half-Heusler ScNiSb; PBE (remark: doubtful: the gap is so narrow that the bands may be inverted); hole effective mass (harmonic mean over directions): 0.354 m0
monoclinic Ga$_2$Al$_2$PAs$_3$ in No. 8; r2SCAN; hole effective mass (harmonic mean over directions): 0.216 m0
orthorhombic Sr$_2$OCl$_2$ in No. 65, at 6 GPa; r2SCAN (remark: doubtful); hole effective mass (harmonic mean over directions): 1.984 m0
MgZnSi2N4 in P21; PBEsol; hole effective mass (harmonic mean over directions): 1.290 m0
Zn5S2Se3 in I-4m2; PBE; hole effective mass (harmonic mean over directions): 0.274 m0
K4SnTe4 in P-43m; PW91 (remark: doubtful); hole effective mass (harmonic mean over directions): 3.718 m0
PtSe$_2$, free-standing 2D crystal, +1.2% uniaxial strain in its plane, at right angles to a shortest lattice vector; GFN1-xTB (tight binding); hole effective mass (harmonic mean over directions): 1.922 m0; E$_{strain}$: 0.831 meV/atom; uniaxial membrane stress (negative in compression): 0.559 N/m
hexagonal PbFCl in No. 194, +0.5% uniaxial strain along [0001]; PBE; hole effective mass (harmonic mean over directions): 1.071 m0; E$_{strain}$: 0.038 meV/atom; uniaxial normal stress (compression negative): 0.177 GPa